First-principles data

We ran PBE on Na2TaNbO6 in P4/mmm (+1.12% shear strain between [001] and [100]) and found that its energy difference ΔE with respect to the unstrained lattice is 0.371 meV atom⁻¹ and its tangential stress is 0.855 GPa.
We ran LDA on body-centered tetragonal Sn in #139 ((110)-plane biaxial strain: -1.2%) (remark: doubtful) and found that its energy difference ΔE with respect to the unstrained lattice is 1.664 meV atom⁻¹.
When AlOCl in #59 (+2% uniaxial deformation along [100]) is calculated with PBE+D3, the energy difference ΔE with respect to the unstrained lattice is 3.120 meV atom⁻¹ and the stress along the uniaxial loading direction (positive for tension) is 3.253 GPa.
When CrPtO2 in C2/m (+1% biaxial strain in the (010) plane) is calculated with CHGNet 0.3.0 (machine-learned potential) (remark: doubtful), the energy difference ΔE with respect to the unstrained lattice is 1.473 meV atom⁻¹ and the avg. in-plane stress (+ = tension) is 1.936 GPa.
When Al₃P₂As in #156 (-0.75% uniaxial deformation along [0001]) is calculated with LDA, the energy difference ΔE with respect to the unstrained lattice is 0.540 meV atom⁻¹ and the stress along the uniaxial loading direction (positive for tension) is -1.110 GPa.
When Ba₂ZrTiO₆ in #123 ((100)-plane biaxial strain: +0.5%) is calculated with rigid-ion Morse (force field), the energy difference ΔE with respect to the unstrained lattice is 0.735 meV atom⁻¹ and the avg. in-plane stress (+ = tension) is 1.682 GPa.
When InGaAl₂O₆ in #146 (+2.4% (0001) biaxial strain, out-of-plane dimension fixed) is calculated with MACE-MPA-0 (machine-learned potential), the energy difference ΔE with respect to the unstrained lattice is 17.26 meV atom⁻¹ and the avg. in-plane stress (+ = tension) is 10.79 GPa.
We ran MACE-MPA-0 (machine-learned potential) on LaGdB12 in Fm-3m (+2% uniaxial strain along [110], other dimensions held) and found that its energy difference ΔE with respect to the unstrained lattice is 3.738 meV atom⁻¹ and its stress along the uniaxial loading direction (positive for tension) is 5.856 GPa.